formula & space group & system & theory & volume per atom [A^3/atom] \\
\hline
tetragonal RhAuZr & I4mm & - & PBEsol & 17.2 \\
orthorhombic Ni2CoFe3 & Pmmm & - & PET-OMat-S (machine-learned potential) & 11.2 \\
orthorhombic Ag3ScY & Cmcm & - & r²SCAN+D3(BJ)-ATM+SOC & 20.5 \\
orthorhombic Sn3Fe2Mn & Cmmm & - & r2SCAN & 18.8 \\
hexagonal CuCaAs & P63/mmc & - & HISS & 20.0 \\
In5As4Sb & R3m & at 2 GPa & GFN1-xTB (tight binding) & 28.4 \\
hexagonal Lu2S & P63mc & - & rMS-RPBEl & 23.6 \\
trigonal Zn2Co & P-3m1 & - & HSE06 & 13.9 \\